[r²SCAN with HSE06 band edges] α-quartz SiO₂, Re substitutional on Si, with the pure elements as reservoirs (remark: not checked against measurements): formation energy for EF in the middle of the band gap = 7.76 eV, most stable charge state with the Fermi level at midgap = 0.00 e